{"compound": "ZrVP", "space_group": "Pnma", "method": "r2SCAN", "mean absorption cross section per unit volume of a small sphere in water at wavelengths from 700 to 1350 nm [μm² per μm³]": 4.9, "mean absorption cross section per unit volume of a small sphere in water at wavelengths from 400 to 700 nm [μm² per μm³]": 13.3}
{"compound": "NbMoS3", "space_group": "P21/m", "method": "r2SCAN", "mean absorption cross section per unit volume of a small sphere in water at wavelengths from 700 to 1350 nm [μm² per μm³]": 6.7, "mean absorption cross section per unit volume of a small sphere in water at wavelengths from 400 to 700 nm [μm² per μm³]": 11.5}
{"compound": "orthorhombic BIr", "space_group": "Cmcm", "method": "r2SCAN", "mean absorption cross section per unit volume of a small sphere in water at wavelengths from 700 to 1350 nm [μm² per μm³]": 2.9, "mean absorption cross section per unit volume of a small sphere in water at wavelengths from 400 to 700 nm [μm² per μm³]": 7.3}
{"compound": "orthorhombic B₂Ru₂Y", "space_group": "Fddd", "method": "r2SCAN", "mean absorption cross section per unit volume of a small sphere in water at wavelengths from 700 to 1350 nm [μm² per μm³]": 4.6, "mean absorption cross section per unit volume of a small sphere in water at wavelengths from 400 to 700 nm [μm² per μm³]": 13.6}
{"compound": "rhombohedral In₃Lu₂Sn₃", "space_group": "R-3m", "method": "r²SCAN+rVV10", "mean absorption cross section per unit volume of a small sphere in water at wavelengths from 700 to 1350 nm [μm² per μm³]": 2.5, "mean absorption cross section per unit volume of a small sphere in water at wavelengths from 400 to 700 nm [μm² per μm³]": 11.9}
{"compound": "orthorhombic GeRu₂Sr₂", "space_group": "Immm", "method": "r2SCAN", "mean absorption cross section per unit volume of a small sphere in water at wavelengths from 700 to 1350 nm [μm² per μm³]": 4.1, "mean absorption cross section per unit volume of a small sphere in water at wavelengths from 400 to 700 nm [μm² per μm³]": 17.3}
{"compound": "monoclinic Ni₂ScSi₂Ti", "space_group": "P2₁/m", "method": "r2SCAN", "mean absorption cross section per unit volume of a small sphere in water at wavelengths from 700 to 1350 nm [μm² per μm³]": 4.6, "mean absorption cross section per unit volume of a small sphere in water at wavelengths from 400 to 700 nm [μm² per μm³]": 15.3}
{"compound": "TiSnSb", "space_group": "Fddd", "method": "r2SCAN", "mean absorption cross section per unit volume of a small sphere in water at wavelengths from 700 to 1350 nm [μm² per μm³]": 4.4, "mean absorption cross section per unit volume of a small sphere in water at wavelengths from 400 to 700 nm [μm² per μm³]": 10.3}